Calculated properties

Calculations on Ca3AsBrCl2 in P4/mmm with rVV10 yield a Debye characteristic temperature from elastic data of 321.9 K.

With Stillinger-Weber (force field), we obtain for Cd3SSe2 in Cc, No. 9 an average volume per atom of 26.7 Å³ per atom.